Simulation summary

monoclinic (P21/c) HfO2 with Sr on 3.12% of the cation sites and compensating vacancies on 1.56% of the O sites, clamped to the polar phase's (111) plane at +2% biaxial strain, in its own lowest orientation, one quasi-random Hf31SrO63 cell / r2SCAN (remark: not checked against measurements) / computed band gap (counting any defect levels): 4.28 eV
antipolar orthorhombic (Pbca) Hf0.5Zr0.5O2 with Al on 3.12% of the cation sites and F on 1.56% of the anion sites, stress-free, one quasi-random Zr16Hf15AlO63F cell / PBEsol (remark: not checked against measurements) / computed band gap (counting any defect levels): 3.89 eV
anatase TiO2 with 1 Ba for Ti and 2 interstitial H in 8 formula units, lowest arrangement found, stress-free, space group P1 / PBEsol (remark: not checked against measurements; its symmetry isn't settled) / computed band gap: 1.81 eV
wurtzite AlN with Sc on 50% of the cation sites, with the dopants confined to every second basal plane, stress-free, Al24Sc24N48 cell, uniform polarization reversal through the layered hexagonal structure / HSE06 on r²SCAN+rVV10 geometries / computed band gap (at the transition state): 3.16 eV
wurtzite AlN with 8.33% Ca and 8.33% Zr on the cation sublattice, (0001) film, -3% biaxial strain, one Al40Ca4Zr4N48 SQS / r²SCAN+rVV10 (remark: the same calculation in HSE06 missed its lab check) / computed band gap (counting any defect levels): 2.62 eV
polar Pca2₁ phase of Hf0.5Zr0.5O2 with 6.25 cat.% La and compensating vacancies on 1.56% of O sites, lattice-matched to the polar phase's (001) plane under -1% biaxial strain, own minimum-energy orientation, cation disorder from a single Hf15Zr15La2O63 SQS / r2SCAN (remark: not checked against measurements) / computed band gap (counting any defect levels): 4.02 eV
cation-anion co-doped m-HfO2 (P21/c), Nb on 3.12% of cation sites, N on 1.56% of anion sites, fully relaxed Hf31NbO63N supercell, one special quasi-random structure / HSE06 on r²SCAN+rVV10 geometries (remark: not checked against measurements) / computed band gap (counting any defect levels): 4.69 eV
Pca2₁ ZrO2 with 6.25% Ce on the cation sites, (001) film, +3% biaxial strain, one Zr30Ce2O64 SQS / r2SCAN (remark: not checked against measurements) / computed band gap (counting any defect levels): 2.22 eV
Sc-doped Pbcn HfO2 (6.25 cat.% Sc) with compensating O vacancies on 1.56% of O sites, fully relaxed Hf30Sc2O63 supercell, one special quasi-random structure / HSE06 on r²SCAN+rVV10 geometries (remark: not checked against measurements) / computed band gap (counting any defect levels): 5.35 eV
layered hexagonal (held flat) AlN with In on 25% of the cation sites, with the dopants filling whole columns along c, stress-free, Al36In12N48 cell / HSE06 on r²SCAN+rVV10 geometries (remark: this method missed its lab check) / computed band gap (counting any defect levels): 2.88 eV
O-deficient, Ca-doped monoclinic Hf0.5Zr0.5O2 (P21/c), 3.12% of cation sites holding Ca and 1.56% of O sites empty for charge neutrality, lattice-matched to the polar phase's (111) plane under -1% biaxial strain, own minimum-energy orientation, cation disorder from a single Zr16Hf15CaO63 SQS / HSE06 on r²SCAN+rVV10 geometries (remark: not checked against measurements; the monoclinic phase is strongly distorted) / computed band gap (counting any defect levels): 5.39 eV
layered hexagonal (held flat) Al0.83Sc0.17N with Gd on 12.5% of the cation sites, stress-free, one quasi-random Al34Sc8Gd6N48 cell / r2SCAN (remark: the same calculation in HSE06 missed its lab check; 4f levels left out) / computed band gap (counting any defect levels): 1.94 eV
t-Hf0.5Zr0.5O2:Bi (P42/nmc) with 18.8% Bi on the cation sublattice and 4.69% charge-compensating V_O on the O sublattice, fully relaxed Hf13Zr13Bi6O61 supercell, one special quasi-random structure / HSE06 (remark: not checked against measurements; the tetragonal cell is distorted, and is tetragonal only on average) / computed band gap (counting any defect levels): 4.71 eV
rock salt GaN with Si on 12.5% of the cation sites and compensating vacancies on 4.17% of the cation sites, stress-free, one quasi-random Ga40Si6N48 cell / LDA (remark: the same calculation in HSE06 missed its lab check) / computed band gap (counting any defect levels): 0.79 eV
layered hexagonal Al0.83Sc0.17N doped with 8.33 cat% Gd, held flat, fully relaxed Al36Sc8Gd4N48 supercell, one special quasi-random structure / r2SCAN (remark: the same calculation in HSE06 missed its lab check; 4f levels left out) / computed band gap (counting any defect levels): 2.07 eV
polar orthorhombic (Pca21) ZrO2 with Gd on 6.25% of the cation sites, Si on 3.12% of the cation sites and compensating vacancies on 1.56% of the O sites, stress-free, one quasi-random Zr29Gd2SiO63 cell, uniform polarization reversal with oxygen crossing the cation planes, through Pbcm / HSE06 on r²SCAN+rVV10 geometries (remark: 4f levels left out) / computed band gap (at the transition state): 5.02 eV
antiparallel-stacked SnS2 bilayer in the AbC AcB configuration, ε_biaxial = +4%, registry given bottom first, anions in caps / HSE06 on r²SCAN+rVV10 geometries (remark: not checked against measurements) / computed band gap: 2.22 eV
cation-anion co-doped m-ZrO2 (P21/c), Y on 6.25% of cation sites, F on 3.12% of anion sites, fully relaxed Zr30Y2O62F2 supercell, one special quasi-random structure / HSE06 (remark: not checked against measurements) / computed band gap (counting any defect levels): 5.41 eV
Mg-substituted rutile TiO2 with interstitial hydrogen (8-f.u. supercell, 1 Mg_Ti, 2 H_i), most stable of the configurations tested, unstressed, monoclinic Cm / HSE06 on r²SCAN+rVV10 geometries (remark: not checked against measurements) / computed band gap: 3.98 eV
Pca2₁ ZrO2 with 6.25% Ge on the cation sites, lattice-matched to the polar phase's (001) plane under +2% biaxial strain, own minimum-energy orientation, cation disorder from a single Zr30Ge2O64 SQS / HSE06 on r²SCAN+rVV10 geometries (remark: not checked against measurements) / computed band gap (counting any defect levels): 5.48 eV
perovskite NaTaO3, (001) film at -3% biaxial strain, space group Pna21 / HSE06 on r²SCAN+rVV10 geometries (remark: not checked against measurements) / computed band gap: 4.41 eV
a bilayer of α-In2Se3 (fourfold side down) on α-In2Se3 (fourfold side up) in AcBbA BcCaB stacking, under a vertical pressure of 0.5 GPa, sites lettered from the bottom, anions in capitals / HSE06 on r²SCAN+rVV10 geometries (remark: not checked against measurements; a layer's own planes slip at some shifts, so it may keep its form only by symmetry) / computed band gap: 1.28 eV
Gd–Si co-doped polar o-phase HfO2 (Pca2_1) with Gd on 6.25% and Si on 3.12% of cation sites, compensated by vacancies on 1.56% of O sites, fully relaxed, one Hf29Gd2SiO63 SQS, uniform switching through the tetragonal P4_2/nmc structure / HSE06 on r²SCAN+rVV10 geometries (remark: 4f levels left out) / computed band gap (at the transition state): 5.43 eV
(Y, Ga)-codoped Hf0.5Zr0.5O2 in the antipolar Pbca structure (3.12% and 3.12% cation substitution, respectively, with compensating vacancies at 1.56% of O sites), fully relaxed Hf15Zr15YGaO63 supercell, one special quasi-random structure / HSE06 on r²SCAN+rVV10 geometries (remark: not checked against measurements) / computed band gap (counting any defect levels): 5.32 eV
polar orthorhombic (Pca21) HfO2 with Al on 12.5% of the cation sites and compensating vacancies on 3.12% of the O sites, stress-free, one quasi-random Hf28Al4O62 cell / HSE06 (remark: not checked against measurements; a more distorted form of the stress-free polar phase is lower) / computed band gap (counting any defect levels): 5.54 eV
monoclinic (P21/c) Hf0.5Zr0.5O2 with Sr on 3.12% of the cation sites and compensating vacancies on 1.56% of the O sites, clamped to the polar phase's (001) plane at 0% biaxial strain, in its own lowest orientation, one quasi-random Zr16Hf15SrO63 cell / HSE06 on r²SCAN+rVV10 geometries (remark: not checked against measurements) / computed band gap (counting any defect levels): 5.37 eV
wurtzite GaN with Zn on 4.17% of the cation sites and Nb on 2.08% of the cation sites, stress-free, one quasi-random Ga45Zn2NbN48 cell / LDA (remark: the same calculation in HSE06 missed its lab check) / computed band gap (counting any defect levels): 1.90 eV
zinc-substituted bulk AlN in the graphite-like hexagonal phase (sheets held planar, 18.8% of cations substituted, compensated by removing 6.25% of the nitrogen), fully relaxed Al39Zn9N45 supercell, one special quasi-random structure / HSE06 on r²SCAN+rVV10 geometries (remark: this method missed its lab check) / computed band gap (counting any defect levels): 1.46 eV
(110)-oriented rock-salt MgO/CaO superlattice, 1 + 1 cation planes per period, cell relaxed to zero stress, P4/mmm / PBEsol (remark: not checked against measurements) / computed band gap: 3.28 eV
rock salt Al0.83Sc0.17N with In on 12.5% of the cation sites, stress-free, one quasi-random Al34Sc8In6N48 cell / HSE06 on r²SCAN+rVV10 geometries (remark: this method missed its lab check) / computed band gap (counting any defect levels): 3.53 eV
wurtzite GaN with Lu on 16.7% of the cation sites, (0001) film at +3% biaxial strain, one quasi-random Ga40Lu8N48 cell, uniform polarization reversal through the layered hexagonal structure / HSE06 on r²SCAN+rVV10 geometries / computed band gap (at the transition state): 2.51 eV
t-ZrO2:Co (P42/nmc) with 9.38% Co on the cation sublattice and 4.69% charge-compensating V_O on the O sublattice, fully relaxed Zr29Co3O61 supercell, one special quasi-random structure / HSE06 (remark: not checked against measurements; the tetragonal cell is distorted, and is tetragonal only on average) / computed band gap (counting any defect levels): 4.33 eV